First-principles data

compound & system & theory & remark & result \\
\hline
amorphous Ga₂O₃ & Ga atom (bonded to 4 O; to 5 O without the defect; 2.38 Å from the defect) at an O vacancy (charge +2; the missing O was bonded to 3 Ga; nearest metals Ga at 1.9 Å, Ga at 2.1 Å, Ga at 2.4 Å, Ga at 3.5 Å and Ga at 3.5 Å) & LAK on r²SCAN geometries & such values missed their lab check; a learned potential made the glass & C_Q(⁷¹Ga) 33.9 MHz \\
amorphous ternary oxide containing indium and gallium in a mole ratio of 1 to 2 & Ga atom (neighbours O at 1.87, 1.90, 1.98, 2.00 and 2.09 Å; nearest metal In at 3.08 Å; 2.7 Å from the defect) at interstitial H (charge +1; as a hydroxyl; nearest metals Ga at 2.3 Å, In at 2.4 Å, In at 2.6 Å, Ga at 2.7 Å and In at 2.9 Å) & LAK on r²SCAN geometries & such values missed their lab check; a learned potential made the glass & C_Q(⁷¹Ga) 12.4 MHz; η (EFG) 0.52 \\
amorphous ternary oxide containing gallium and zinc in a mole ratio of 5 to 1 & Ga atom (bonded to 4 O at 1.81 to 1.96 Å), defect-free quenched configuration #5 & r²SCAN with semicore states & such values missed their lab check; a learned potential made the glass & C_Q(⁷¹Ga) -21.1 MHz \\
amorphous ternary oxide containing indium and gallium in a mole ratio of 1 to 5 & Ga atom (bonded to 4 O; 3.00 Å from the defect) at an O vacancy with one H 3.2 Å away (charge -1; as H on metal; the missing O was bonded to 3 Ga; the metals nearest to the vacant site are Ga at 1.6 Å, In at 1.8 Å, Ga at 2.1 Å, Ga at 3.1 Å and Ga at 3.4 Å) & HSE06 on r²SCAN geometries & such values missed their lab check; a learned potential made the glass; metals trap two of the electrons, and in HSE06 such forms are almost never as stable as charge +1 & C_Q(⁷¹Ga) -20.5 MHz \\
amorphous ternary oxide containing gallium and zinc in a mole ratio of 1 to 2 & Ga atom (bonded to 4 O; 3.16 Å from the defect) at interstitial H (charge -1; as H on metal; nearest metals Zn at 1.6 Å, Zn at 1.7 Å, Zn at 2.9 Å, Zn at 3.1 Å and Ga at 3.2 Å) & r²SCAN & such values missed their lab check; a learned potential made the glass; usually not the lowest form at this charge & C_Q(⁷¹Ga) 17.4 MHz; η (EFG) 0.28 \\
amorphous ternary oxide containing gallium and zinc in a mole ratio of 2 to 1 & Ga atom (bonded to 4 O; 3.34 Å from the defect) at an O vacancy holding two H (charge 0; as two H on metals; the missing O was bonded to 2 Ga and 2 Zn; nearest metals Zn at 1.7 Å, Ga at 2.0 Å, Ga at 2.2 Å, Zn at 2.4 Å and Zn at 3.5 Å) & HSE06 on r²SCAN geometries & such values missed their lab check; a learned potential made the glass & C_Q(⁷¹Ga) 25.9 MHz \\
amorphous In-Ga-Zn oxide (In:Ga:Zn = 3:2:1) & Ga atom (with a share of the trapped electrons; neighbours O at 1.88, 1.91 and 1.98 Å; nearest metal In at 2.63 Å; 1.59 Å from the defect) at an O vacancy holding one H (charge -1; as H on metal; the missing O was bonded to 2 In, 1 Ga and 1 Zn; nearest metals Ga at 1.6 Å, In at 2.1 Å, In at 2.2 Å, Zn at 2.9 Å and Zn at 3.0 Å) & r²SCAN & such values missed their lab check; a learned potential made the glass; it may ionize in a larger cell; metals trap two of the electrons, and in HSE06 such forms are almost never as stable as charge +1 & C_Q(⁷¹Ga) 19.0 MHz; η (EFG) 0.73 \\
amorphous ternary oxide containing indium and gallium in a mole ratio of 1 to 1 & Ga atom (bonded to 4 O at 1.85 to 1.90 Å) (the higher in coupling of 2 such), defect-free quenched configuration #7 & LAK on r²SCAN geometries & such values missed their lab check; a learned potential made the glass & C_Q(⁷¹Ga) 15.5 MHz \\
amorphous InGaZnO₄ & Ga atom (bonded to 4 O; to 5 O without the defect; 2.29 Å from the defect) at an O vacancy (charge +2; the missing O was bonded to 2 In and 2 Ga; nearest metals In at 2.2 Å, Ga at 2.3 Å, Ga at 2.4 Å, In at 2.7 Å and Ga at 3.3 Å) & LAK on r²SCAN geometries & such values missed their lab check; a learned potential made the glass & C_Q(⁷¹Ga) 11.2 MHz \\
amorphous phase of In-Ga-Zn-O with 1:4:1 cation stoichiometry & Ga atom (bonded to 4 O; to 5 O without the defect; 2.36 Å from the defect) at an O vacancy (charge +2; the missing O was bonded to 2 Ga and 1 Zn; nearest metals Ga at 2.1 Å, Ga at 2.4 Å, Ga at 2.8 Å, Ga at 3.0 Å and Zn at 3.2 Å) & LAK on r²SCAN geometries & such values missed their lab check; a learned potential made the glass & C_Q(⁷¹Ga) 21.5 MHz \\
amorphous ternary oxide containing gallium and zinc in a mole ratio of 1 to 1 & Ga atom (bonded to 4 O at 1.82 to 1.87 Å), defect-free quenched configuration #3 & r²SCAN with semicore states & such values missed their lab check; a learned potential made the glass; the sign means little, as η is near 1 & C_Q(⁷¹Ga) 13.8 MHz \\
amorphous phase of In-Ga-Zn-O with 1:2:1 cation stoichiometry & Ga atom (bonded to 5 O at 1.85 to 2.15 Å), defect-free quenched configuration #7 & r²SCAN with semicore states & such values missed their lab check; a learned potential made the glass & C_Q(⁷¹Ga) -25.2 MHz \\
amorphous phase of In-Ga-Zn-O with 2:3:1 cation stoichiometry & Ga atom (with a share of the trapped electrons; neighbours O at 1.84, 1.90 and 1.91 Å; nearest metal Ga at 2.43 Å; 4.59 Å from the defect) at an O vacancy holding one H (charge -1; as H on metal; the missing O was bonded to 2 In and 1 Ga; nearest metals In at 1.6 Å, Ga at 2.4 Å, In at 2.4 Å, Ga at 2.8 Å and Zn at 3.1 Å) & r²SCAN & such values missed their lab check; a learned potential made the glass; metals trap two of the electrons, and in HSE06 such forms are almost never as stable as charge +1 & C_Q(⁷¹Ga) -29.0 MHz; η (EFG) 0.24 \\